{"compound": "CoMnSeO6", "space_group": "C2/c", "method": "r2SCAN+U", "magnetisation [T]": 0.54}
{"compound": "tetragonal K2AgCl4", "space_group": "P4/mmm", "method": "r2SCAN+rVV10", "mean Bader basin volume (K) [Å³]": 20.5, "mean Bader basin volume (Ag) [Å³]": 21.4, "mean Bader basin volume (Cl) [Å³]": 32.1}
{"compound": "orthorhombic Zr5Ga6", "space_group": "Cmmm", "method": "r2SCAN meta-GGA", "reflectance (450 nm) [%]": 43, "reflectance (550 nm) [%]": 44, "reflectance (633 nm) [%]": 48, "reflectance (650 nm) [%]": 49}
{"compound": "hexagonal Co3Ir", "space_group": "P-6m2", "method": "r2SCAN meta-GGA", "plasma frequency [eV]": 6.21, "rms Fermi velocity [×10⁵ m/s]": 4.67, "resistivity times mean free path [×10⁻¹⁶ Ω m²]": 7.43, "lowest plasma frequency [eV]": 5.51, "highest plasma frequency [eV]": 6.53, "resistivity times mean free path along best axis [×10⁻¹⁶ Ω m²]": 7.28}
{"compound": "hexagonal Y3IrPt2Sn3", "space_group": "P-62m", "method": "r2SCAN meta-GGA", "permittivity at 633 nm (ε1)": 11, "permittivity at 633 nm (ε2)": 19}
{"compound": "Yb4(AsO2)2(AsO3)(AsO4)", "space_group": "P1", "method": "r2SCAN meta-GGA", "electrons per atom (filled shells, As 4p)": 1.8, "band centre from the Fermi level (filled shells, As 4p) [eV]": -5.19, "electrons per atom (filled shells, O 2p)": 4.9, "band centre from the Fermi level (filled shells, O 2p) [eV]": -4.96}
{"compound": "La2AgSb", "space_group": "P4/mmm", "method": "r2SCAN+rVV10", "plasma frequency [eV]": 3.40, "rms Fermi velocity [×10⁵ m/s]": 4.45, "resistivity times mean free path [×10⁻¹⁶ Ω m²]": 20.4, "lowest plasma frequency [eV]": 3.16, "highest plasma frequency [eV]": 3.83, "resistivity times mean free path along best axis [×10⁻¹⁶ Ω m²]": 15.7}
{"compound": "hexagonal LaRh6As4", "space_group": "P-6m2", "method": "r2SCAN meta-GGA", "states at the Fermi level per eV per atom of its element (La 5d)": 0.37, "states at the Fermi level per eV per atom of its element (La 4f)": 0.046, "states at the Fermi level per eV per atom of its element (Rh 4d)": 0.64, "states at the Fermi level per eV per atom of its element (As 4s)": 0.024, "states at the Fermi level per eV per atom of its element (As 4p)": 0.27}
{"compound": "rhombohedral IGZO", "space_group": "R3m", "method": "r2SCAN shifted to the HSE06 gap", "refractive index at 589 nm (across c)": 1.97, "refractive index at 589 nm (along c)": 1.96}
{"compound": "monoclinic Rb3Y2InO6", "space_group": "C2/m", "method": "HSE06 hybrid DFT", "theoretical least direct gap [eV]": 4.67, "theoretical band gap with spin-orbit coupling [eV]": 4.56}
{"compound": "orthorhombic CaGd2O4", "space_group": "Cmcm", "method": "r2SCAN meta-GGA", "bulk modulus [GPa]": 122}
{"compound": "monoclinic Pd4CuIn", "space_group": "C2/m", "method": "r2SCAN meta-GGA", "states at the Fermi level per eV per atom of its element (Pd 4d)": 0.31, "states at the Fermi level per eV per atom of its element (Cu 3d)": 0.14, "states at the Fermi level per eV per atom of its element (In 5s)": 0.090, "states at the Fermi level per eV per atom of its element (In 5p)": 0.34}
{"compound": "rhombohedral RbCeS2", "space_group": "R-3m", "method": "r2SCAN+rVV10", "electron density of states mass [m_e]": 2.4, "effective density of conduction states at 300 K [per cm³]": 9.2e+19, "distance to the next conduction band of its spin [eV]": 0.04, "distance to the conduction bottom of the other spin [eV]": 0.16, "hole mass [m_e]": 35, "hole density of states mass [m_e]": 21}
{"compound": "cubic Fr2TlInCl6", "space_group": "Fm-3m", "method": "r2SCAN+rVV10", "mean Bader basin volume (Fr) [Å³]": 45.6, "mean Bader basin volume (Tl) [Å³]": 28.2, "mean Bader basin volume (In) [Å³]": 13.4, "mean Bader basin volume (Cl) [Å³]": 33.4}
{"compound": "orthorhombic YCu6Au6", "space_group": "Immm", "method": "r2SCAN meta-GGA", "colour CIELAB (L*)": 82, "colour CIELAB (a*)": 4, "colour CIELAB (b*)": 6, "colour CIELAB (C*)": 8}
{"compound": "orthorhombic ThRe4Si2", "space_group": "Pnnm", "method": "r2SCAN meta-GGA", "electrons per atom (filled shells, Th 6d)": 2.9, "band centre from the Fermi level (filled shells, Th 6d) [eV]": -3.04, "electrons per atom (filled shells, Th 5f)": 0.6, "band centre from the Fermi level (filled shells, Th 5f) [eV]": -1.86, "electrons per atom (filled shells, Re 5d)": 6.0, "band centre from the Fermi level (filled shells, Re 5d) [eV]": -3.01}